An O atom (bonded to 2 In and 3 Zn; to 1 In and 3 Zn without the defect; 3.58 Å from the defect) at interstitial H (charge +1; as a hydroxyl; nearest metals In at 2.5 Å, Zn at 2.6 Å, In at 2.6 Å, Zn at 2.7 Å and Ga at 2.9 Å) in a-InGaZnO4 at a low density of 5.53 g/cm³ was studied in LAK on r²SCAN geometries (remark: such values missed their lab check; a learned potential made the glass; includes a lasting rearrangement of the glass), where its ¹⁷O NMR quadrupolar coupling parameter C_Q equals -2.07 MHz.